- hydroxylated rutile SnO2(110) with 4.7 terminal OH and 4.7 bridging OH per nm², reaction O-In(acac)2* + H2O → O-In(OH)(acac)* + Hacac (co-reactant's ligand exchange; following O-H* + In(acac)3 → O-In(acac)2* + Hacac; the grafted In is bonded to one O and one OH of the surface), surface supercell of 1.29 nm²: HSE06-D3(BJ)//r²SCAN+rVV10 (remark: not checked against measurements; other bonds change too; sensitive to the slab's thickness) net reaction energy including product desorption, from separated reactants to separated products 0.55 eV, ΔE_rxn from the separated reactants to the adsorbed products, prior to desorption -0.62 eV, desorption energy of the gaseous product 1.17 eV
- the reaction Sc(CH3C(O)CHC(CH2)O)(acac)* → Sc(acac)* + CH3C(O)CHC(CH2)O* on Sc/Si-terminated ScSi(010) (axes c < a < b), acac: acetylacetonate: r²SCAN+rVV10//rev-vdW-DF2 (remark: this method puts whole depositions too far uphill) ΔE_r (each adsorbed species calculated separately) 1.78 eV
- Ru(10-10) with 1.1 F/nm² on the terrace, etch step *RuO + *F → RuOF(g) (the Ru is an adatom, and takes F from the terrace), cell area 0.92 nm²: r²SCAN+rVV10 (remark: not checked against measurements; its electronic state is in doubt; r2SCAN+rVV10's magnetism here may be an artefact) reaction energy to the adsorbed product in its lowest form found -0.39 eV
- the reaction CH3C(CH2)NC(CH2)NCH(CH2)CH2* → CH2CH(CH2)NC(CH2)NC(CH2)CH2* + H* on Ni/Si-terminated NiSi(010) (axes b < a < c): RPBE//rev-vdW-DF2 (remark: not checked against measurements; may include a sideways shift of the top layer, which this method favours) ΔE_r (each adsorbed species calculated separately) 0.05 eV